Compound; Symmetry; Case; Functional; Result
Zr4CoPt; P4/mcc; (110) surface, 9.1 Å film; r2SCAN; theoretical VBM–CBM gap 0.00 eV
orthorhombic K₄IBrCl₂F₄; #38; -; PET-MAD-S 1.6 (machine-learned potential); formation energy -2.06 eV per atom